DFT results

Formula & Symmetry & System & Functional & V/N [Å3/atom] \\
\hline
ordered Mg$_{0.5}$Cd$_{0.5}$Te & Cm & - & PET-MAD-S 1.6 (machine-learned potential) & 34.4 \\
W-Pt compound WPt$_{2}$ & I4/mmm & - & PET-OMAD-S (machine-learned potential) & 15.3 \\
ZnGa2SiAs2P2 & Fmm2 & - & LDA & 20.3 \\
Al2B3N5 & Imm2 & at 3 GPa & r2SCAN & 7.5 \\
ordered InAsS$_{0.5}$Te$_{2.5}$ & R3m & - & rVV10 & 29.3 \\
CdHg3Se2Te2 & Cmm2 & - & revM06 & 32.2 \\
ordered Sn$_{0.3}$Ge$_{0.6}$Si$_{0.1}$ & R3m & - & r²SCAN+rVV10 & 25.8 \\
HfNb3Mo2N6 & P3m1 & - & HSE06 & 10.4 \\
silver cadmium indium selenide AgCdInSe$_{3}$ & Cm & - & PBEsol & 27.6 \\
Hf-Cu-Zn compound HfCu$_{2}$Zn & P4/mmm & - & PBEsol & 14.7 \\
Ga4SnSb2Se & I-42m & - & HSE06 & 28.0 \\
titanium niobium ruthenium nitride TiNb$_{2}$Ru$_{2}$N$_{5}$ & P3m1 & - & r²SCAN+SOC & 10.5 \\